Simulation summary

3C-SiC (F-43m) containing 1.5×10²¹ cm⁻³ of substitutional Pb_C (3.12% of the C sublattice), without spin-orbit coupling, periodic arrangement of neutral dopant atoms, undoped bulk r2SCAN cell dimensions by TASK on r2SCAN geometries (remark: not checked against measurements) -> host-band free-carrier count per dopant 0.00
anatase-phase TiO₂ (space group I41/amd) with 1.56% of the Ti atoms replaced by Hf (4.6×10²⁰ cm⁻³), without spin-orbit coupling, periodic arrangement of neutral dopant atoms, undoped bulk r2SCAN cell dimensions by DFT-r2SCAN (remark: not checked against measurements) -> host-band free-carrier count per dopant 0.00
InP (space group F-43m) doped with 6.1×10²⁰ cm⁻³ N occupying 3.12% of the P sublattice, neutral dopants in a periodic supercell, lattice constants fixed at the undoped r2SCAN+rVV10 values, without SOC by TASK on r2SCAN geometries (remark: not checked against measurements) -> host-band free-carrier count per dopant 0.00
Mo-site-doped 2H-MoTe₂ (P63/mmc) with an atomic ratio Os/(Mo + Os) of 4.17% (5.4×10²⁰ cm⁻³), bulk layered, fixed cell of the undoped crystal (r2SCAN+rVV10), periodic neutral dopants, C2v site, SOC excluded by LAK on r2SCAN+rVV10 geometries (remark: not checked against measurements; one dopant per cell can't show mixed charge states) -> host-band free-carrier count per dopant 0.00
3C-SiC (F-43m) at a substitutional Zn doping level of 7.6×10²⁰/cm³ (1.56% of Si sites), without spin-orbit coupling, periodic arrangement of neutral dopant atoms, undoped bulk r2SCAN cell dimensions by LAK on r2SCAN geometries (remark: not checked against measurements; one dopant per cell can't show mixed charge states) -> host-band free-carrier count per dopant 0.00
Bi-doped GaN (P63mc, 1.39% of N sites substituted, 6.1×10²⁰ cm⁻³), without spin-orbit coupling, periodic arrangement of neutral dopant atoms, undoped bulk r2SCAN cell dimensions by DFT-r2SCAN (remark: not checked against measurements) -> host-band free-carrier count per dopant 0.00
O-doped GaAlAs₂ (P-4m2, 1.4×10²¹ cm⁻³, 6.25% of As sites substituted), ordered alloy, periodic array of neutral dopants, at the undoped r2SCAN lattice, site symmetry mm2, no spin-orbit coupling by DFT-r2SCAN (remark: not checked against measurements; another form is close in energy, and other methods may prefer it; one dopant per cell can't show mixed charge states) -> host-band free-carrier count per dopant 0.00
rutile GeO₂ (P42/mnm) with a 4.17% Sn fraction on the Ge sublattice (1.5×10²¹ cm⁻³), without spin-orbit coupling, periodic arrangement of neutral dopant atoms, undoped bulk r2SCAN cell dimensions by TASK on r2SCAN geometries (remark: not checked against measurements) -> host-band free-carrier count per dopant 0.00
Zn₂SnO₄ (P₄₁₂₂):W_Sn 25%, 3.1×10²¹ cm⁻³, without spin-orbit coupling, periodic arrangement of neutral dopant atoms, undoped bulk r2SCAN cell dimensions by TASK on r2SCAN geometries (remark: not checked against measurements; one dopant per cell can't show mixed charge states) -> host-band free-carrier count per dopant 0.00
As-doped In₂O₃ (Ia-3, 9.5×10²⁰ cm⁻³, 3.12% of In sites substituted), neutral impurity under periodic boundary conditions, site surrounded by 6 O, site-symmetry group 1, cell held at the undoped r2SCAN lattice, without spin-orbit coupling by HSE06 on r2SCAN geometries (remark: not checked against measurements; another form is close in energy, and other methods may prefer it; one dopant per cell can't show mixed charge states) -> host-band free-carrier count per dopant 0.00
Se-site-doped 2H-WSe₂ (P63/mmc) with an atomic ratio S/(Se + S) of 2.08% (6.7×10²⁰ cm⁻³), layered crystal in bulk form, neutral dopant superlattice, r2SCAN+rVV10 cell parameters of the undoped host, SOC excluded by HSE06 on r2SCAN+rVV10 geometries (remark: not checked against measurements) -> host-band free-carrier count per dopant 0.00, computed Eg (undoped host) 1.497 eV, computed occupied–unoccupied gap of the doped cell on the sampled k-grid 1.499 eV
nitrogen-doped Si₃Ge (P-4m2) containing 1.9×10²⁰ cm⁻³ of substitutional N_Ge (1.56% of that sublattice), chemically ordered alloy, supercell of neutral dopants, lattice constants from undoped r2SCAN, m dopant site, SOC not included by DFT-r2SCAN (remark: not checked against measurements; another form is close in energy, and other methods may prefer it; one dopant per cell can't show mixed charge states) -> host-band free-carrier count per dopant 0.00
4H-SiC (P63mc) doped with 7.6×10²⁰ cm⁻³ Mg (1.56% of the C sublattice), neutral dopants in a periodic supercell, hexagonal site with 4 Si neighbours, lattice fixed at the undoped host's r2SCAN values, site symmetry m, without spin-orbit coupling by DFT-r2SCAN (remark: not checked against measurements; another form is close in energy, and other methods may prefer it; one dopant per cell can't show mixed charge states) -> host-band free-carrier count per dopant 0.00
InGaZnO₄:Y (R3m) at a doping concentration of 7.7×10²⁰ cm⁻³ (6.25% of In replaced), non-SOC calculation, crystal with distinct Ga and Zn layers, ordered array of charge-neutral dopants, undoped lattice constants from r2SCAN by LAK on r2SCAN geometries (remark: not checked against measurements) -> host-band free-carrier count per dopant 0.00